First-principles data

[LAK on r2SCAN geometries] InGaZnO4 in a low-density amorphous state at 5.24 g/cm³, Ga atom (neighbours O at 1.81, 1.82 and 1.85 Å; nearest metal Ga at 3.12 Å; 1.74 Å from the defect) with the most spin in its sphere at an O vacancy (charge +1; the missing O was bonded to 2 Ga and 2 Zn; nearest metals Ga at 1.7 Å, Ga at 1.9 Å, Zn at 2.5 Å, Zn at 3.3 Å and Zn at 3.7 Å) (remark: a learned potential made the glass; this form is never the stable one in HSE06): spin-up minus spin-down s-electron count in the atomic PAW sphere = 0.053 electrons, n_p↑ − n_p↓ within the atomic PAW sphere = 0.075 electrons, d-orbital spin population in the atom's PAW sphere = 0.012 electrons